the Pd adatom on Si-terminated MnP-type PdSi(001), ideal cut, lowest-energy termination by RPBE (remark: not checked against measurements; its lowest form is 2 × Si vacancy plus 2 × Si adatom plus Pd adatom; a lower form of the defect may exist; may depend on the cell's size; may not be converged with the cell's size; this ideal face wouldn't be stable in equilibrium) -> effective formation energy with chemical potentials set by the stoichiometric bulk crystal at 300 °C -1.90 eV
the Si adatom on Ca/Si-terminated R-3m CaSi2(11-20), top atoms shifted to the lowest form found in the cut's own cell by GGA-PBEsol (remark: not checked against measurements; may depend on the cell's size; this form of the face wouldn't be stable in equilibrium) -> effective formation energy with chemical potentials set by the stoichiometric bulk crystal at 300 °C -0.14 eV